Simulation summary

Within DD-RSH-CAM, C substituting for Si in Ni2SiO4 (Fd-3m) (1 in 4) is found to have a calculated largest eigenvalue gap in the neighborhood of the Fermi level of 5.898 eV, a calculated highest occupied to lowest unoccupied eigenvalue gap of 5.898 eV, a total spin magnetic moment of the cell of 16 μ_B and a maximum spin magnetic moment on a single atom of 1.834 μ_B.

Within HISS, a substitutional tin impurity at the indium site (Sn_In) in LaInAl (P31m, trigonal) (1 in 9) is found to have a density of states N(E) averaged over approximately EF ± 0.4 eV of 0.447 states/eV per atom.

Within HSE06, a neutral missing aluminum atom (V_Al) (site 2 of 2) in Sc2HfNiCu2Al3 (Cm, monoclinic) (27-atom cell, from the pure elements) (remark: doubtful: it includes the strain energy of another functional's geometry) is found to have an energy of formation of 2.93 eV.

A (1 0 0) slab of BaCuBiAs (P4/nmm, tetragonal) (10.9 Å film) was studied in vdW-DF2, where its density of states N(E) averaged over approximately EF ± 0.2 eV equals 0.757 states/eV per atom.

Within r2SCAN, the (10-10) surface of Ca3PdIn3Ge2 (P-62m) (12.6 Å film) is found to have a work function of 3.23 eV.

A (0 0 1) slab of Ti2Ta2C3 (C2/m, monoclinic) (15.5 Å film) was studied in HSE06, where its calculated energy band gap equals 0.00 eV.

Sr2PdAuZn2 (Pmc21, orthorhombic) was studied in HSE06, where its calculated energy band gap equals 0.00 eV.

Within r2SCAN+SOC, a neutral missing silver atom (V_Ag) in Sr2AgZn (P4/mmm, tetragonal) (32-atom cell) is found to have a density of states N(E) averaged over approximately EF ± 0.4 eV of 0.725 states/eV per atom.

Within WC, Ni substituting for Cd in cinnabar CdTe (P3121) (8.33% Ni) (remark: doubtful: the moment doesn't fit the electron count, so bands are partly filled on this k-mesh) is found to have a total spin magnetic moment of the cell of 1.111 μ_B and a maximum spin magnetic moment on a single atom of 0.700 μ_B.

Li substituting for Cu (site 3 of 3) in Sr2LaCu9 (C2/m) (1 in 27) was studied in r2SCAN+SOC, where its density of states N(E) averaged over approximately EF ± 0.4 eV equals 0.505 states/eV per atom.

A (1 0 0) slab of InAl2P2Sb (I-4m2, tetragonal) (8.2 Å film) was studied in r2SCAN, where its ionization potential (IP) equals 5.13 eV.

The (100) surface of Hf4RuRh3 (I4/mmm) (11.3 Å film) was studied in PBEsol, where its density of states N(E) averaged over approximately EF ± 0.2 eV equals 0.606 states/eV per atom.

Within PET-OMAD-S (machine-learned potential), PtCu6 (R-3, rhombohedral) is found to have an average volume per atom of 11.9 A^3/atom.

Within TASK, a substitutional niobium impurity at the palladium site (Nb_Pd) in TiPdGe (P-62m, hexagonal) (16.7% Nb) is found to have a density of states N(E) averaged over approximately EF ± 0.4 eV of 0.534 states/eV per atom.

A (0 0 1) slab of AgCuSb (I4/mmm, tetragonal) (12.6 Å film) was studied in PBEsol (remark: doubtful), where its work function equals 4.42 eV.

Within HSEsol, the (11-20) surface of TlO3Cl (R3m) (8.9 Å film) is found to have an electron affinity (EA) of 2.28 eV.